DFT results

vdW-DF3-opt2 run on Cd2OSe(110) surface (I-42d, tetragonal), thickness t = 7.9 Å finished: calculated smallest direct gap = 0.726 eV